Simulation summary

DFT-HSE06 run on monoclinic magnesium cadmium selenide (Mg2CdSe3) in Cc, no. 9, (010)-oriented surface, 19.0 Å film finished: ionization energy = 6.73 eV